DFT results

* Cu3In2GaS3Se3 (P31m): r²SCAN (remark: doubtful: it includes the strain energy of another functional's geometry) ΔE_mix vs. P3m1 CuInSSe and P3m1 CuGaSSe -5.733 meV atom⁻¹